compound; symmetry; theory; volume [Å³ per atom]
Ti2Ta2Nb2C3; C2/m; r2SCAN; 14
Cs4Cu2PSb; Amm2; PBEsol; 35
LaAgSbF; P4/nmm; r2SCAN; 21
BaPdO3; P63/mmc; r2SCAN; 15